Computed values

When a substitutional As impurity at the O site in m-HfO2 (O site with CN = 3, charge q = +5, As off-site after optimization, akin to a close interstitial–vacancy pair) is calculated with HSE06 hybrid DFT, the shortest As–O distance among the neighbors of As and of its initial site is 1.77 angstrom, the radial force constant for the shortest As–O contact (counting O atoms neighbouring As or its unrelaxed site) is 17.9 eV/Å², the distance r(As–O) to the 2nd nearest of the O atoms adjacent to As or to its site before relaxation is 1.82 angstrom, the spring constant for stretching between arsenic and the 2nd closest oxygen atom adjacent to it or to its initial position is 13.2 eV/Å², the d(As–O) for the 3rd closest O neighboring As or its starting site is 1.88 angstrom and the radial force constant for the 3rd shortest As–O contact (counting O atoms neighbouring As or its unrelaxed site) is 7.7 eV/Å².

When c-C(CH)CHCHCHCH on HfN(100) with mixed Hf/N termination is calculated with r2SCAN+rVV10//rev-vdW-DF2 (remark: the same calculation in rev-vdW-DF2 missed its lab check), the formation energy with CH4(g) and H2(g) as reference states is 6.14 eV.